Calculated properties

crystal & space group & system & functional & remark & result & experimental value \\
\hline
m-hafnia & - & substitutional In on the Hf site (InHf), 1 in 8 & DD-r²SCANH & - & calculated largest E_g near the Fermi energy 4.966 eV; calculated occupied-unoccupied gap 1.024 eV; net μ_spin per cell 1 μ_B; largest local spin magnetic moment μ_spin 0.461 μ_B & undoped HfO2 (monoclinic, P21/c): band gap = 5.7 eV \\
stannite-type copper zinc germanium selenide & - & - & LC-ωPBE & doubtful & calculated largest E_g near the Fermi energy 5.713 eV & Cu2ZnGeSe4 (phase not stated): band gap = 1.63 eV (direct) \\
TlGeVCl6 & P312 & neutral Cl vacancy, 27-atom cell & HSE06 & doubtful & calculated largest E_g near the Fermi energy 1.084 eV & - \\
AgPS4 & #2 & substitutional Ge on the P site (GeP), 1 in 6 & r²SCAN+D3(BJ) & doubtful: the moment doesn't fit the electron count, so bands are partly filled on this k-mesh & calculated largest E_g near the Fermi energy 0.452 eV; calculated occupied-unoccupied gap 0.000 eV & - \\
Rb3KZn2Ge2 (rubidium potassium zinc germanide) & #6 & neutral Ge vacancy defect (VGe) (site 2 of 2), 32-atom cell & DD-r²SCANH & doubtful & calculated largest E_g near the Fermi energy 0.685 eV; calculated occupied-unoccupied gap 0.685 eV & - \\
K2LiSb (potassium lithium antimonide) & #63 & neutral Li vacancy defect (VLi), 32-atom cell & LDA & - & calculated largest E_g near the Fermi energy 0.464 eV; calculated occupied-unoccupied gap 0.000 eV & - \\
SrCa2O3 & P-3m1 & Y substituting for Ca, 1 in 8 & PBEsol & - & calculated largest E_g near the Fermi energy 3.155 eV; calculated occupied-unoccupied gap 0.000 eV & - \\
tribarium silicate & #215 & - & r²SCAN & - & calculated largest E_g near the Fermi energy 3.461 eV; calculated occupied-unoccupied gap 3.461 eV & - \\
Ge7Si3 & #8 & substitutional B on the Si site (BSi) (site 1 of 3), 1 in 9 & PBEsol & - & calculated largest E_g near the Fermi energy 0.376 eV; calculated occupied-unoccupied gap 0.000 eV & - \\
PdSe6Cl2 & #14 & substitutional P on the Se site (PSe) (site 1 of 3), 1 in 24 & r²SCAN & - & calculated largest E_g near the Fermi energy 0.671 eV; calculated occupied-unoccupied gap 0.671 eV & - \\
Li4Ca3Si2N6 & C2/m & - & DSH & - & calculated largest E_g near the Fermi energy 4.384 eV; calculated occupied-unoccupied gap 4.384 eV & - \\
copper(I) tetracyanoborate & #215 & substitutional P on the B site (PB), 1 in 4 & LDA & - & calculated largest E_g near the Fermi energy 2.738 eV; calculated occupied-unoccupied gap 2.738 eV & - \\
Zn2Ti3O8 (zinc titanium oxide) & #12 & substitutional Sb on the Zn site (SbZn), 1 in 4 & GW (G₀W₀@r²SCAN) & doubtful & calculated largest E_g near the Fermi energy 1.692 eV & - \\
Rb2Na3Br5 (rubidium sodium bromide) & #12 & neutral Br vacancy defect (VBr) (next to 4 Na), 30-atom cell & DD-RSH-CAM & doubtful: a hybrid seldom loses a moment, so this one has probably kept a false state from its start & calculated largest E_g near the Fermi energy 5.231 eV; calculated occupied-unoccupied gap 0.000 eV; net μ_spin per cell 0.000 μ_B; largest local spin magnetic moment μ_spin 0.000 μ_B & - \\
Ba2Mg2Sb2O & #194 & neutral Mg vacancy defect (VMg), 42-atom cell & PBEsol & doubtful: the moment doesn't fit the electron count, so bands are partly filled on this k-mesh & calculated largest E_g near the Fermi energy 0.643 eV; calculated occupied-unoccupied gap 0.000 eV & - \\
zinc telluride & - & - & r²SCAN+D3(BJ)-ATM & - & calculated largest E_g near the Fermi energy 1.863 eV; calculated occupied-unoccupied gap 1.863 eV & band gap = 2.26 eV (cubic, 300 K) \\